Simulation summary

r²SCAN+U predicts that K3CoF6 (I4/m) (no spin) has an energy of formation of -2.73 eV/atom.